Calculated properties

Calculations on the potassium iron oxide K₅FeO₄ [Pbca] with DFT-HSE06 yield a maximum absolute site-projected moment within Fe spheres of 3.75 μ_B and a maximum absolute site-projected moment within O spheres of 0.18 μ_B. With DFT-r2SCAN, we obtain for the zirconium niobium germanide ZrNb₂Ge₂ [P4/mbm] an incompressibility of 168 GPa. With DFT-r2SCAN, we obtain for AgSb(PO4)2 [P-3] an average atomic basin volume of silver from Bader analysis of 21.1 Å3, an average atomic basin volume of antimony from Bader analysis of 8.4 Å3, an average atomic basin volume of phosphorus from Bader analysis of 2.8 Å3 and an average atomic basin volume of oxygen from Bader analysis of 14.5 Å3. Calculations on intermetallic Sr₂Zn₄In₃Sn [P4̄m2] with DFT-r2SCAN yield a crystal density of 6.22 g/cm3. With DFT-r2SCAN, we obtain for Ba2PbIrO6 [C2/m] a distance between the nearest iridium and oxygen atoms of 1.94 Å, a distance between the nearest lead and oxygen atoms of 2.44 Å and a distance between the nearest barium and oxygen atoms of 2.70 Å. Calculations on intermetallic Ba₂AgIn [P4/mmm] with DFT-r2SCAN yield a lightness (L*) of 72, a CIE 1976 a* coordinate of 5, a color parameter b* of -8 and a C* value in CIELAB color space of 9. With r2SCAN+U, we obtain for the strontium silver cobalt fluoride SrAg₂CoF₈ [P1] an incompressibility of 62 GPa. Calculations on AlH₂P₃O₁₀ [P2₁/c] with r2SCAN shifted to the HSE06 gap yield a n (λ = 589 nm, E at 27° to a) of 1.55, a refractive index n along [010] at λ = 589 nm of 1.56 and a n (λ = 589 nm, E at 50° to c) of 1.57. With DFT-r2SCAN, we obtain for intermetallic Zr₂Bi [I4/mmm] a volume-specific absorption cross-section σ_abs/V of a small sphere in H₂O (400–700 nm) of 17 μm²/μm³ and a volume-specific absorption cross-section σ_abs/V of a small sphere in H₂O (700–1350 nm) of 5.6 μm²/μm³. With r2SCAN+rVV10, we obtain for the rubidium manganese selenide Rb₆MnSe₄ [P6₃mc] a ΔE_hull of 0.0 meV/atom, an E_coh of 3.04 eV/atom and a crystal density of 3.71 g/cm3. Calculations on the barium copper indium germanide BaCuIn₂Ge [I4mm] with DFT-r2SCAN yield a n(Ba 5p) per atom summed over filled states of 5.9, an occupied Ba 5p band center relative to the Fermi level of -13.63 eV, a n(Cu 3d) per atom summed over filled states of 9.8, an occupied Cu 3d band center relative to the Fermi level of -3.09 eV, a n(In 5s) per atom summed over filled states of 1.3 and an occupied In 5s band center relative to the Fermi level of -5.28 eV. Calculations on CaIn2SnO6 [R3] with DFT-r2SCAN yield a ΔE_hull of 35 meV/atom, an E_coh of 4.86 eV/atom, a crystal density of 6.18 g/cm3 and a ΔEf with SOC of -2.136 eV/atom. Calculations on NiGeIrO₆ [P3̄1c] with r2SCAN+U yield a ΔE_hull of 89 meV/atom, a crystal density of 7.52 g/cm3 and a ΔEf with SOC of -1.235 eV/atom. Calculations on intermetallic Sc₄Ir₂Ga [R3̄m] with DFT-r2SCAN yield a volume-specific absorption cross-section σ_abs/V of a small sphere in H₂O (400–700 nm) of 15 μm²/μm³ and a volume-specific absorption cross-section σ_abs/V of a small sphere in H₂O (700–1350 nm) of 6.1 μm²/μm³. With DFT-r2SCAN, we obtain for intermetallic Fe₂Rh₂Pt₅ [Fmmm] an average partial charge on iron by Bader partitioning of 0.95 e, an average partial charge on rhodium by Bader partitioning of 0.03 e and an average partial charge on platinum by Bader partitioning of -0.39 e. With DFT-r2SCAN, we obtain for intermetallic Ca₂Zn₁₅Al₂ [R3̄m] an average partial charge on calcium by Bader partitioning of 1.34 e, an average partial charge on zinc by Bader partitioning of -0.23 e and an average partial charge on aluminum by Bader partitioning of 0.39 e. Calculations on SiNF [Pmn2₁] with r2SCAN+rVV10 shifted to the HSE06 gap yield a direct-transition absorption onset at α = 1 × 10⁴ cm⁻¹ of 7.59 eV, a calculated optical absorption onset relative to Eg of 0.73 eV, a direct-transition absorption onset at α = 10 × 10⁴ cm⁻¹ of 8.30 eV, a linear absorption coefficient (direct transitions, 589 nm) of 0.00 per μm and a theoretical maximum power conversion efficiency of a 0.5 μm thick solar cell from direct absorption of 0.0 %. Calculations on C₁₆H₁₈Br₂Sn [P2₁] with r2SCAN+rVV10 yield a Vzz at the Sn nucleus of -37.3 ×10²¹ V/m² and an EFG asymmetry (Sn) of 0.42. Calculations on TaCoRh [P63/mmc] with DFT-r2SCAN yield a λ_dip (reflectance) of 440 nm and a reflectivity at the bottom of the spectral dip of 54 %. Calculations on the gadolinium cobalt iodide Gd₂Co₂I [P6̄m2] with DFT-r2SCAN yield an I quadrupolar coupling constant CQ (absolute value) of 241 MHz and a maximum iodine nuclear quadrupole resonance (NQR) frequency of 72.4 MHz. Calculations on the titanium zinc tin carbide Ti₄ZnSnC₂ [P6̄m2] with DFT-r2SCAN yield a λ_dip (reflectance) of 440 nm and a reflectivity at the bottom of the spectral dip of 41 %. Calculations on the lithium protactinium bromide LiPaBr₆ [C2/m] with DFT-HSE06 yield a calculated Eg^dir of 3.33 eV, a calculated Eg (with SOC) of 3.10 eV and a calculated Eg^dir (with SOC) of 3.12 eV. With DFT-r2SCAN, we obtain for intermetallic W₃Ru [Pm3̄n] an incompressibility of 320 GPa. Calculations on CaIrIn2Al2 [Pmma] with DFT-r2SCAN yield a density of states at the Fermi energy including spin-orbit interaction of 0.21 per eV per atom.